formula, space group, functional, result
Ag2BiZnF8, "P2/m, No. 10", r2SCAN, Ag-site μ_spin magnitude (incl. SOC) 0.32 μ_B; total spin moment M_spin with spin–orbit coupling (SOC) 0.98 μB per formula unit
CrNi2Pt9, "P4/mmm, No. 123", r2SCAN, Cr-site μ_spin magnitude (incl. SOC) 3.14 μ_B; Ni-site μ_spin magnitude (incl. SOC) 1.02 μ_B
BaCuPuS3, "Cmcm, No. 63", r2SCAN, Pu-site μ_spin magnitude (incl. SOC) 4.54 μ_B; total spin moment M_spin with spin–orbit coupling (SOC) 4.86 μB per formula unit
CeCoPa2O8, "P2/m, No. 10", r2SCAN+U, Co-site μ_spin magnitude (incl. SOC) 2.61 μ_B
RbAmPS4, "P2_1/m, No. 11", r2SCAN+rVV10, Am-site μ_spin magnitude (incl. SOC) 6.29 μ_B; total spin moment M_spin with spin–orbit coupling (SOC) 6.86 μB per formula unit
NaPuMo2O8, "I-4, No. 82", r2SCAN+U, Pu-site μ_spin magnitude (incl. SOC) 4.28 μ_B; total spin moment M_spin with spin–orbit coupling (SOC) 4.84 μB per formula unit
Na3Rh2PuS6, C2/m, r2SCAN, Pu-site μ_spin magnitude (incl. SOC) 4.32 μ_B
NpSi, "Pnma, No. 62", r2SCAN, Np-site μ_spin magnitude (incl. SOC) 3.67 μ_B; total spin moment M_spin with spin–orbit coupling (SOC) 4.44 μB per formula unit
MnPuO4, "Cmmm, No. 65", r2SCAN+U, Mn-site μ_spin magnitude (incl. SOC) 3.53 μ_B; Pu-site μ_spin magnitude (incl. SOC) 2.54 μ_B; O-site μ_spin magnitude (incl. SOC) 0.11 μ_B; total spin moment M_spin with spin–orbit coupling (SOC) 6.87 μB per formula unit
Mg2PaOsO8, Cmmm, r2SCAN, Os-site μ_spin magnitude (incl. SOC) 0.34 μ_B
WNi6Pt5, "Immm, No. 71", r2SCAN, Ni-site μ_spin magnitude (incl. SOC) 0.37 μ_B; total spin moment M_spin with spin–orbit coupling (SOC) 2.65 μB per formula unit
KAgAuBr6, "P1, No. 1", r2SCAN+rVV10, Ag-site μ_spin magnitude (incl. SOC) 0.28 μ_B; total spin moment M_spin with spin–orbit coupling (SOC) 0.99 μB per formula unit
KIn2WF8, C2/m, r2SCAN+U, W-site μ_spin magnitude (incl. SOC) 0.90 μ_B
Tl4Sc3USe8, "R-3m, No. 166", r2SCAN+rVV10, U-site μ_spin magnitude (incl. SOC) 2.30 μ_B
LiUPuS4, "Imma, No. 74", r2SCAN+rVV10, U-site μ_spin magnitude (incl. SOC) 1.80 μ_B; Pu-site μ_spin magnitude (incl. SOC) 4.48 μ_B; total spin moment M_spin with spin–orbit coupling (SOC) 1.90 μB per formula unit
LiAc2IrO6, "P2_1/c, No. 14", r2SCAN, Ir-site μ_spin magnitude (incl. SOC) 0.75 μ_B; total spin moment M_spin with spin–orbit coupling (SOC) 1.81 μB per formula unit
GdGaI, "P-3m1, No. 164", r2SCAN+rVV10, Gd-site μ_spin magnitude (incl. SOC) 7.09 μ_B
EuRuTeO6, P-31c, r2SCAN, Eu-site μ_spin magnitude (incl. SOC) 6.31 μ_B; Ru-site μ_spin magnitude (incl. SOC) 0.89 μ_B; total spin moment M_spin with spin–orbit coupling (SOC) 4.98 μB per formula unit
Li5WBr8, "Cmmm, No. 65", r2SCAN+U, W-site μ_spin magnitude (incl. SOC) 2.08 μ_B
EuPuF6, R-3m, r2SCAN+U, Eu-site μ_spin magnitude (incl. SOC) 6.25 μ_B; Pu-site μ_spin magnitude (incl. SOC) 3.87 μ_B; total spin moment M_spin with spin–orbit coupling (SOC) 10.84 μB per formula unit
Na3Cr3SnO8, "R-3m, No. 166", r2SCAN+U, Cr-site μ_spin magnitude (incl. SOC) 2.49 μ_B
Cs3Np2OCl10, "I4/mmm, No. 139", r2SCAN+rVV10, Np-site μ_spin magnitude (incl. SOC) 2.00 μ_B
Sr4FeSnO8, P4/mmm, r2SCAN+U, Fe-site μ_spin magnitude (incl. SOC) 3.49 μ_B; total spin moment M_spin with spin–orbit coupling (SOC) 4.00 μB per formula unit
TlSr4Fe2O9, "Fmm2, No. 42", r2SCAN+U, Fe-site μ_spin magnitude (incl. SOC) 3.63 μ_B